[r2SCAN] Zr4CuC2 (space group No. 63): unscreened intraband plasma energy = 2.45 eV, smallest principal value of unscreened ħω_p = 1.80 eV, lowest volume plasmon energy E_p = 17.38 eV, solar energy absorption of an opaque layer = 50 %, visible light transmittance of a 10 nm film = 38 %, hyperbolic bandwidth = 0.00 eV
[r2SCAN] ZrCoNiSn (space group No. 216): ε_2^inter(3 eV) = 16, ε_2^inter(5 eV) = 12
[r²SCAN with spin–orbit coupling] BaAuSbSe3 (space group No. 11): spin-orbit-induced spin splitting in the valence band = 0.00 meV, valence-band linear Rashba/Dresselhaus spin-splitting coefficient = 0.00 eV Å, spin-orbit-induced spin splitting in the conduction band = 0.00 meV, conduction-band spin-splitting constant α = 0.00 eV Å
[r²SCAN+rVV10] CaRhB (space group No. 129): plasma frequency = 1.76 eV, √⟨v_F²⟩ = 3.80 ×10⁵ m/s, electrical resistivity times electron MFP = 64.6 ×10⁻¹⁶ Ω m², minimum plasma energy ħω_p = 1.47 eV, largest principal plasma frequency = 1.89 eV, ρλ along the most favorable axis = 55.7 ×10⁻¹⁶ Ω m²
[r2SCAN] DyCuPb (space group No. 194) (remark: 4f levels left out): calculated energy gap = 0.00 eV
[r²SCAN+U] TlCr3O8 (space group P-3): m* of holes parallel to the (001) plane = 2.6 mₑ, hole effective mass along the c axis = 35 mₑ
[r2SCAN] La2IrPt4Ga3 (space group No. 115): ⟨q_Bader⟩(La) = 1.67 e, ⟨q_Bader⟩(Ir) = -0.58 e, ⟨q_Bader⟩(Pt) = -1.06 e, ⟨q_Bader⟩(Ga) = 0.49 e
[r2SCAN] Ba2PdSn2 (space group C2/m): unscreened intraband plasma energy = 2.12 eV, smallest principal value of unscreened ħω_p = 1.01 eV, lowest volume plasmon energy E_p = 10.70 eV, solar energy absorption of an opaque layer = 54 %, visible light transmittance of a 10 nm film = 33 %, hyperbolic bandwidth = 0.17 eV
[r²SCAN+U] RbAgPuCl5 (space group No. 15): average Bader volume of Rb = 30.0 Å³, average Bader volume of Ag = 24.6 Å³, average Bader volume of Pu = 20.6 Å³, average Bader volume of Cl = 35.3 Å³
[r2SCAN] Y3ScIr8 (space group No. 160): calculated band gap including spin-orbit coupling = 0.00 eV
[r2SCAN] Sr2IrC (space group No. 122): volume = 28.3 Å³/atom
[HSE06] PaTe3 (space group P21/m): calculated energy gap = 0.00 eV